{"compound": "K3MnRe2O9", "space_group": "P-3m1", "method": "r²SCAN+U", "R at λ = 450 nm [%]": 25, "R at λ = 550 nm [%]": 17, "R at λ = 633 nm [%]": 14, "R at λ = 650 nm [%]": 13}
{"compound": "La8PdAl2", "space_group": "C2/m", "method": "r2SCAN", "R at λ = 450 nm [%]": 64, "R at λ = 550 nm [%]": 65, "R at λ = 633 nm [%]": 64, "R at λ = 650 nm [%]": 64}
{"compound": "CaY2Pd3Al3", "space_group": "Amm2", "method": "r2SCAN", "R at λ = 450 nm [%]": 43, "R at λ = 550 nm [%]": 45, "R at λ = 633 nm [%]": 54, "R at λ = 650 nm [%]": 55}
{"compound": "Ti2Ni2Cu3", "space_group": "C2/m", "method": "r2SCAN", "R at λ = 450 nm [%]": 55, "R at λ = 550 nm [%]": 55, "R at λ = 633 nm [%]": 52, "R at λ = 650 nm [%]": 51}
{"compound": "LaSbP2", "space_group": "Cm", "method": "r2SCAN", "R at λ = 450 nm [%]": 50, "R at λ = 550 nm [%]": 46, "R at λ = 633 nm [%]": 44, "R at λ = 650 nm [%]": 44}
{"compound": "CaNiIr2Ga4", "space_group": "R-3m", "method": "r2SCAN", "R at λ = 450 nm [%]": 47, "R at λ = 550 nm [%]": 56, "R at λ = 633 nm [%]": 60, "R at λ = 650 nm [%]": 59}
{"compound": "Ca2Mg3Pd", "space_group": "R-3m", "method": "r2SCAN", "R at λ = 450 nm [%]": 59, "R at λ = 550 nm [%]": 78, "R at λ = 633 nm [%]": 80, "R at λ = 650 nm [%]": 80}
{"compound": "Ca2ScO3", "space_group": "Immm", "method": "r2SCAN", "R at λ = 450 nm [%]": 3, "R at λ = 550 nm [%]": 33, "R at λ = 633 nm [%]": 59, "R at λ = 650 nm [%]": 60}
{"compound": "CaZnSn", "space_group": "Pnma", "method": "r2SCAN", "R at λ = 450 nm [%]": 58, "R at λ = 550 nm [%]": 58, "R at λ = 633 nm [%]": 53, "R at λ = 650 nm [%]": 53}
{"compound": "Y2Cu2Zn", "space_group": "P4/mbm", "method": "r2SCAN", "R at λ = 450 nm [%]": 42, "R at λ = 550 nm [%]": 49, "R at λ = 633 nm [%]": 63, "R at λ = 650 nm [%]": 66}
{"compound": "Cs3AgPo", "space_group": "P63/m", "method": "r²SCAN+rVV10", "R at λ = 450 nm [%]": 20, "R at λ = 550 nm [%]": 17, "R at λ = 633 nm [%]": 14, "R at λ = 650 nm [%]": 14}
{"compound": "La2PdZn4Al3", "space_group": "P-4m2", "method": "r2SCAN", "R at λ = 450 nm [%]": 53, "R at λ = 550 nm [%]": 58, "R at λ = 633 nm [%]": 60, "R at λ = 650 nm [%]": 60}
{"compound": "NbVIr6", "space_group": "P-6m2", "method": "r2SCAN", "R at λ = 450 nm [%]": 64, "R at λ = 550 nm [%]": 62, "R at λ = 633 nm [%]": 62, "R at λ = 650 nm [%]": 62}
{"compound": "BaZrSe3", "space_group": "C2221", "method": "r²SCAN+rVV10", "R at λ = 450 nm [%]": 33, "R at λ = 550 nm [%]": 31, "R at λ = 633 nm [%]": 28, "R at λ = 650 nm [%]": 27}
{"compound": "Co5Zn2GaB2", "space_group": "P4/mbm", "method": "r2SCAN", "R at λ = 450 nm [%]": 42, "R at λ = 550 nm [%]": 50, "R at λ = 633 nm [%]": 54, "R at λ = 650 nm [%]": 53}
{"compound": "LaMg2GaN", "space_group": "Cmcm", "method": "r2SCAN", "R at λ = 450 nm [%]": 46, "R at λ = 550 nm [%]": 46, "R at λ = 633 nm [%]": 50, "R at λ = 650 nm [%]": 51}
{"compound": "Mg2InN", "space_group": "P63/mmc", "method": "r2SCAN", "R at λ = 450 nm [%]": 59, "R at λ = 550 nm [%]": 67, "R at λ = 633 nm [%]": 69, "R at λ = 650 nm [%]": 69}
{"compound": "PdRuTe4", "space_group": "P21/c", "method": "r2SCAN", "R at λ = 450 nm [%]": 47, "R at λ = 550 nm [%]": 47, "R at λ = 633 nm [%]": 48, "R at λ = 650 nm [%]": 48}
{"compound": "Sc2SnC", "space_group": "R-3m", "method": "r2SCAN", "R at λ = 450 nm [%]": 44, "R at λ = 550 nm [%]": 53, "R at λ = 633 nm [%]": 56, "R at λ = 650 nm [%]": 56}
{"compound": "TaIr", "space_group": "P21/m", "method": "r2SCAN", "R at λ = 450 nm [%]": 50, "R at λ = 550 nm [%]": 51, "R at λ = 633 nm [%]": 52, "R at λ = 650 nm [%]": 53}
{"compound": "Sr2Pt4Ge3As", "space_group": "P-4m2", "method": "r2SCAN", "R at λ = 450 nm [%]": 44, "R at λ = 550 nm [%]": 54, "R at λ = 633 nm [%]": 63, "R at λ = 650 nm [%]": 64}
{"compound": "Y2Pd4Au3", "space_group": "C2/m", "method": "r2SCAN", "R at λ = 450 nm [%]": 47, "R at λ = 550 nm [%]": 47, "R at λ = 633 nm [%]": 49, "R at λ = 650 nm [%]": 49}
{"compound": "TbNi2Ge2", "space_group": "I4/mmm", "method": "r2SCAN", "R at λ = 450 nm [%]": 40, "R at λ = 550 nm [%]": 38, "R at λ = 633 nm [%]": 41, "R at λ = 650 nm [%]": 43}
{"compound": "Au2Ga", "space_group": "Cmc21", "method": "r2SCAN", "R at λ = 450 nm [%]": 74, "R at λ = 550 nm [%]": 77, "R at λ = 633 nm [%]": 75, "R at λ = 650 nm [%]": 75}
{"compound": "La2Ga", "space_group": "Pnma", "method": "r2SCAN", "R at λ = 450 nm [%]": 63, "R at λ = 550 nm [%]": 63, "R at λ = 633 nm [%]": 61, "R at λ = 650 nm [%]": 61}
{"compound": "Ba2Au2SnP", "space_group": "P-6m2", "method": "r2SCAN", "R at λ = 450 nm [%]": 37, "R at λ = 550 nm [%]": 39, "R at λ = 633 nm [%]": 45, "R at λ = 650 nm [%]": 45}
{"compound": "Ca2AgZn3", "space_group": "Fmmm", "method": "r2SCAN", "R at λ = 450 nm [%]": 73, "R at λ = 550 nm [%]": 68, "R at λ = 633 nm [%]": 66, "R at λ = 650 nm [%]": 67}
{"compound": "BaCa2Au6", "space_group": "Immm", "method": "r2SCAN", "R at λ = 450 nm [%]": 48, "R at λ = 550 nm [%]": 51, "R at λ = 633 nm [%]": 50, "R at λ = 650 nm [%]": 48}
{"compound": "SrIr4Si2", "space_group": "P42/mnm", "method": "r2SCAN", "R at λ = 450 nm [%]": 57, "R at λ = 550 nm [%]": 51, "R at λ = 633 nm [%]": 51, "R at λ = 650 nm [%]": 51}
{"compound": "Zr2Cu2In", "space_group": "P4/mbm", "method": "r2SCAN", "R at λ = 450 nm [%]": 50, "R at λ = 550 nm [%]": 55, "R at λ = 633 nm [%]": 53, "R at λ = 650 nm [%]": 52}
{"compound": "Ca2AuAl", "space_group": "P21/m", "method": "r2SCAN", "R at λ = 450 nm [%]": 54, "R at λ = 550 nm [%]": 62, "R at λ = 633 nm [%]": 70, "R at λ = 650 nm [%]": 71}
{"compound": "Ni5P4", "space_group": "P63mc", "method": "r2SCAN", "R at λ = 450 nm [%]": 45, "R at λ = 550 nm [%]": 51, "R at λ = 633 nm [%]": 54, "R at λ = 650 nm [%]": 54}